{"compound": "rhombohedral indium aluminum oxide (InAlO₃)", "space_group": "R3c, rhombohedral", "system": "on the lattice of GaAlO3", "method": "r2SCAN meta-GGA", "lowest ω_opt(Γ) (< 0 if imaginary) [cm^-1]": 163.0}
{"compound": "monoclinic Cd₃AlGaSnO₈", "space_group": "Cm, monoclinic", "method": "PET-OMAD-S+D3(BJ) (machine-learned potential)", "mean atomic volume [A^3/atom]": 12}
{"compound": "Cd3Zn3S4Se2", "space_group": "P3m1", "system": "-2% biaxial strain in the (0001) plane", "method": "Stillinger-Weber (force field)", "mean atomic volume [A^3/atom]": 23}
{"compound": "monoclinic lithium tantalum niobium oxide (Li₂TaNbO₆)", "space_group": "C2, monoclinic", "system": "-2.25% biaxial strain in the (001) plane, other dimensions held", "method": "HSE06@PBE", "calculated minimum direct energy gap [eV]": 5.594}
{"compound": "pyrochlore Lu₂Ge₂O₇", "space_group": "Fd-3m, cubic", "method": "DFT (PBE)", "remark": "doubtful: it includes the strain energy of another functional's geometry", "formation energy from the elements [eV atom⁻¹]": -2.5}
{"compound": "tetragonal tin iron niobium oxide (Sn₂FeNbO₆)", "space_group": "P4/mmm, tetragonal", "method": "DFT (PBE)", "remark": "not the ground state", "density of states within about 0.2 eV of the Fermi energy [states/eV per atom]": 0.309, "spin polarization near E_F [%]": -46.62, "largest single-site spin moment (m_max) [Bohr magnetons]": 3.209}
{"compound": "GeBi₂Se₂Te₂", "system": "atomically thin sheet", "method": "r2SCAN meta-GGA", "calculated energy band gap [eV]": 0.7}
{"compound": "rhombohedral InBN₂", "space_group": "R3m, rhombohedral", "method": "PET-OMAD-S (machine-learned potential)", "mean atomic volume [A^3/atom]": 10}
{"compound": "monoclinic Pb₂Sn₈Se₅Te₅", "space_group": "Cm, monoclinic", "system": "-0.8% biaxial strain in the (001) plane", "method": "r2SCAN meta-GGA", "longest Se bond length in the first coordination shell [Å]": 3.478, "perpendicular strain ε_⊥ along the (001) normal [%]": 0.784}
{"compound": "Ba2CdOsO6", "space_group": "Fm-3m", "system": "at 3 GPa", "method": "r2SCAN meta-GGA", "mean atomic volume [A^3/atom]": 14}
{"compound": "rhombohedral indium gallium aluminum oxide (InGa₂AlO₆)", "space_group": "R3, rhombohedral", "system": "+1.5% uniaxial strain along [0001]", "method": "DFT (PBEsol)", "E(ε) − E(0) [meV/atom]": 1.611, "axial stress under uniaxial loading (tensile positive) [GPa]": 3.887}
{"compound": "trigonal C₅Si₇", "space_group": "P3m1, trigonal", "method": "SevenNet-l3i5 (machine-learned potential)", "formation energy from the elements [eV atom⁻¹]": 0.4}